DFT results

| Crystal | Symmetry | Functional | Average distance d_avg from Ti to the 2 nearest atoms [Å] |
|---|---|---|---|
| Hf3TiZr4N2 | Fmmm | DFT (r2SCAN) | 2.092 |